| formula | symmetry | theory | cell volume per atom [A^3/atom] |
|---|---|---|---|
| Ba7 O48 Rb1 Ru16 | #162 | r²SCAN | 15.0 |
| Li1 Si3 Sr2 | #70 | r²SCAN | 24.0 |
| KSbClF3 | Pbca | PBE0 | 20.7 |
| Ga2 O6 Sr3 | #167 | r2SCAN+U | 16.1 |